Simulation summary

formula, symmetry, method, result
cesium graphite, "P6/mmm, no. 191", DFT (r2SCAN), nearest neighbours (C–C) 1.43 Å; nearest neighbours (Cs–C) 3.34 Å
FeZn7 intermetallic, "Fm-3m, no. 225", DFT (r2SCAN), nearest neighbours (Fe–Zn) 2.68 Å; nearest neighbours (Zn–Zn) 2.68 Å